Calculated properties

Within r2SCAN ΔSCF on r2SCAN+rVV10 geometries, a Cl atom (bonded to Al) of intact adsorbed AlMe2Cl on SiO2(101) (α-cristobalite, 4.9 F nm⁻²) (0.61 nm⁻² coverage) (remark: not checked against measurements) is found to have a core-level Cl 2p3/2 binding-energy shift (relative to Cl bonded to Al in gaseous AlMe2Cl) of -0.75 eV, an initial-state part of the Cl 2p3/2 shift (relative to Cl bonded to Al in gaseous AlMe2Cl) of 0.00 eV and a final-state (screening) part of the Cl 2p3/2 shift (relative to Cl bonded to Al in gaseous AlMe2Cl) of -0.75 eV.
A Cl atom (bonded to 3 Ir of the surface) of reacted MoOCl4 (split into Cl3MoO (on Ir) and Cl (on Ir)) on bare Ir(111) (coverage 0.98 per nm²) was studied in RPBE ΔSCF on r2SCAN+rVV10 geometries (remark: not checked against measurements; other products may be lower), where its BE(Cl 2p3/2) + Φ(adsorbate-free surface) − BE(Cl 2p3/2, Cl bonded to Mo in MoOCl4 gas) equals -1.52 eV.